Simulation summary

Calculations on monoclinic TiSb3P (Pm) (+1% [010] uniaxial strain) with HSE yield an atomic volume of 23.7 A^3/atom.
With MACE-MPA-0 (machine-learned potential), we obtain for orthorhombic Ca2Ni2Al (Immm) an atomic volume of 20.1 A^3/atom.
Calculations on orthorhombic Ca2BiTlS5 (Cmc21) (external pressure of 6 GPa) with GGA-PBEsol yield an electron effective mass m* of 0.14 m0.
Calculations on La4NbAs2Te (P2/m) with r²SCAN yield an elastic-constant Debye temperature T_D of 215.8 K.
Calculations on TlAgMnSnCl6 (R3) with LDA yield a formation enthalpy of -0.93 eV atom⁻¹.
With r²SCAN, we obtain for rhombohedral Lu3MnFeSb3O14 (R-3m) (keeping the La3MnFeSb3O14 lattice) a calculated E_gap of 0.00 eV.
Calculations on tetragonal Cu2BiMnSe4 (I-42m) with MACE-MPA-0 (machine-learned potential) (remark: without LO-TO splitting) yield a highest optical phonon frequency at Γ of 180 cm⁻¹.
With HSE, we obtain for rhombohedral LiAl2NbO6 (R3) a formation enthalpy of -2.87 eV atom⁻¹.
Calculations on CSe2 (Pbcn) with G0W0+BSE yield a binding energy of the lowest zero-momentum exciton of 1.961 eV and an index of refraction at 589 nm (excitons included) of 1.956.
With vdW-DF-C09, we obtain for monoclinic calcium thiosilicate (P21/m) a reciprocal of the direction-averaged inverse hole effective mass of 0.766 m0.
With GGA-PBEsol, we obtain for orthorhombic Ga8Te3Se (Amm2) (remark: without LO-TO splitting) a highest optical phonon frequency at Γ of 140 cm⁻¹.
With r²SCAN, we obtain for α-rhombohedral boron (ε_biax = +1.6% in the (11-20) plane) an electron effective mass m* of 0.58 m0. As measured, unstrained B (β-rhombohedral, R-3m) has an electron mass of 4.5 m_e.
With r2SCAN-L, we obtain for LiCuIn2Se2S2 (C2) an atomic volume of 23.7 A^3/atom.
With HSE06+D3, we obtain for ZrS3 (P21/m) an atomic volume of 21.1 A^3/atom.
Calculations on orthorhombic PtPdGe2 (Pmn21) (ε_biax = +1.5% in the (001) plane) with HLE17 yield an electronic density of states near the Fermi level (within about 0.2 eV) of 0.285 states/eV per atom.
Calculations on InNbO4 (P2/c) (+1.6% uniaxial strain along [100]) with GGA-PBEsol yield a reciprocal of the direction-averaged inverse hole effective mass of 1.914 m0, a strain energy of 1.246 meV/atom and a uniaxial stress (tension positive) of 2.221 GPa.